{"compound": "TaIrZn2", "space_group": "I-4m2", "system": "(100) surface, 6.3 Å film", "method": "DFT-r2SCAN", "γ_surf [J/m²]": 2.02}
{"compound": "YScAgCu", "space_group": "F-43m", "method": "DFT-r2SCAN", "remark": "doubtful", "avg. Fermi velocity vF [10⁵ m/s]": 4.518}
{"compound": "Al4CoRu3", "space_group": "P4/mmm", "system": "neutral aluminum vacancy (8-fold site), 32-atom supercell, referenced to the pure elements", "method": "DFT-HSE06", "remark": "doubtful: it includes the strain energy of another functional's geometry", "defect formation energy [eV]": 5.44}
{"compound": "WAlO4", "space_group": "C2/m", "system": "Rh substituting for Al, 1 in 6", "method": "DFT-r2SCAN", "calculated largest eigenvalue gap in the neighborhood of the Fermi level [eV]": 1.027, "calculated ε(lowest unoccupied) − ε(highest occupied) [eV]": 1.027}
{"compound": "CaCsSbBr6", "space_group": "P312", "system": "(11-20) surface, t_film = 11.0 Å", "method": "HISS", "remark": "doubtful: it includes the strain energy of another functional's geometry", "γ_surf [J/m²]": 0.15}
{"compound": "Ga6NP2As3", "space_group": "C2", "system": "neutral arsenic self-interstitial, 36-atom supercell, referenced to the pure elements", "method": "GAM", "remark": "doubtful: it includes the strain energy of another functional's geometry", "defect formation energy [eV]": 4.18}
{"compound": "Au6SrGe", "space_group": "R-3m", "system": "(11-20) surface, t_film = 17.1 Å", "method": "DFT (LDA)", "average DOS within approximately ±0.2 eV of the Fermi level [states/eV per atom]": 0.288}
{"compound": "InZnAg2", "space_group": "I4/mmm", "method": "DFT-PBEsol", "mean atomic volume [Å3/atom]": 17.3}